First-principles data

We ran SevenNet-l3i5 (machine-learned potential) on AgBaN₂ [P4/mmm] and found that its volume per atom is 18.6 A^3/atom.